Computed values

formula & case & method & remark & result \\
\hline
gas-phase reaction Mo((CH3)3CN)2Cl2 → Mo(CH3C(CH3)N)((CH3)3CN)Cl2 + CH3 & - & r2SCAN+rVV10//PBE0-D3(BJ) & not checked against measurements & reaction enthalpy at 298 K 235.6 kJ/mol \\
gas-phase reaction Ti(iPr)4 → TiH(iPr)3 + propene & - & r2SCAN-D4//PBE0-D3(BJ) & not checked against measurements & reaction enthalpy at 298 K 121.9 kJ/mol \\
gas-phase reaction SiI2(CH3)2 → SiI(CH3)2 + I & - & ωB97M(2)//PBE0-D3(BJ) & - & reaction enthalpy at 298 K 322.6 kJ/mol \\
gas-phase reaction Si(NMe2)4 + NH3 → Si(NH2)(NMe2)3 + HNMe2 & - & PBE0-D3(BJ) & not checked against measurements & reaction enthalpy at 298 K 7.1 kJ/mol; entropy of reaction at 298 K and 1 bar 45 J/(mol K) \\
gas-phase reaction AlHCl2 → AlCl + HCl & - & RPBE//PBE0-D3(BJ) & the same calculation in ωB97M-V missed its lab check & reaction enthalpy at 298 K 188.0 kJ/mol \\
gas-phase reaction InCl2(OEt) → InCl2(OH) + C2H4 & - & ωB97M(2)//PBE0-D3(BJ) & not checked against measurements & reaction enthalpy at 298 K 55.4 kJ/mol \\
the gas-phase reaction ZrCl3(OiPr) → ZrCl3(OH) + propene & - & ωB97M(2)//PBE0-D3(BJ) & not checked against measurements & reaction enthalpy at 298 K 85.2 kJ/mol \\
gas-phase reaction MoH2Cp2 + Si(NH2)4 → MoH2(NHSi(NH2)3)Cp + CpH & second reactant: a molecular model of an amino group; surface modeled: silicon nitride & PBE0-D3(BJ)//ωB97X-D3(BJ) & not checked against measurements; the new group bends back onto the metal, which a surface may not allow & enthalpy of reaction at 298 K 149.2 kJ/mol \\
gas-phase reaction Mo((CH3)3CN)2Cl2 → Mo((CH3)3CN)2Cl + Cl & - & CCSD(T)//PBE0-D3(BJ) & not checked against measurements & reaction enthalpy at 298 K 402.0 kJ/mol \\
gas-phase reaction SiH2(NHtBu)2 + HF → SiHF(NHtBu)2 + H2 & - & CCSD(T)//PBE0-D3(BJ) & - & reaction enthalpy at 298 K -150.1 kJ/mol \\
homogeneous gas-phase ligand metathesis AlCl₃ + SiH₃N(CH₃)₂ → Al(N(CH₃)₂)Cl₂ + SiH₃Cl & - & PBE0-D3(BJ)//ωB97X-D3(BJ) & not checked against measurements & enthalpy of reaction at 298 K 9.8 kJ/mol \\
the gas-phase reaction AlBr → Al + Br & - & rev-vdW-DF2//PBE0-D3(BJ) & not checked against measurements & reaction enthalpy at 298 K 433.7 kJ/mol \\